amorphous In-Zn oxide (In:Zn = 1:5), Zn atom (with a share of the trapped electrons; neighbours O at 1.95 and 1.97 Å; nearest metal Zn at 2.36 Å; 2.09 Å from the defect) at an O vacancy (charge 0; the missing O was bonded to 1 In and 3 Zn; nearest metals Zn at 1.6 Å, Zn at 2.1 Å, Zn at 2.3 Å, In at 2.6 Å and Zn at 3.3 Å)
functional: HSE06 on r²SCAN geometries
remark: such values missed their lab check; a learned potential made the glass
C_Q(⁶⁷Zn): 43.3 MHz
electric field gradient asymmetry parameter: 0.27